Computed values

Q: What does PBE0-D3(BJ) give for the gas-phase reaction AsMe2(tBu) → AsMe2 + tBu?
A: The r(As-C), leaving ligand, reactant geometry is 2.005 Å, the total bond order to the leaving ligand (Wiberg-Mayer analysis) is 0.89, the relaxed force constant (1/compliance constant) of the scissile bond is 207 N/m, the q_Bader(leaving ligand) in the reactant is -0.25 e and the De to unrelaxed fragments is 274 kJ mol⁻¹.

Q: What does PBE0-D3(BJ) give for the gas-phase reaction AsPhCl2 → AsCl2 + Ph?
A: The r(As-C), leaving ligand, reactant geometry is 1.937 Å, the total bond order to the leaving ligand (Wiberg-Mayer analysis) is 0.95, the relaxed force constant (1/compliance constant) of the scissile bond is 261 N/m, the q_Bader(leaving ligand) in the reactant is -0.25 e and the De to unrelaxed fragments is 311 kJ mol⁻¹.